Computed values

compound	symmetry	system	method	remark	result
Mo₂WAl	Fm3̄m	-	LDA (VWN)	-	DOS near E_F (about ±0.2 eV) 0.863 states/eV per atom; mean Fermi velocity ⟨v_F⟩ 4.324 10⁵ m/s
V₆RuPd	Pm3̄	-	DFT-LDA	-	DOS near E_F (about ±0.2 eV) 0.880 states/eV per atom
NbVFe	Imma	+1.2% (010) biaxial strain	r2SCAN meta-GGA	-	DOS near E_F (about ±0.2 eV) 1.191 states/eV per atom; E_strain 5.108 meV atom⁻¹; mean in-plane stress σ_∥ (positive = tensile) 4.707 GPa
L21 ZrPd₂Al	-	+3% (001) biaxial strain	HSE06 hybrid DFT	doubtful: the k-mesh, or the interpolation on it, may be too coarse	DOS near E_F (about ±0.2 eV) 0.504 states/eV per atom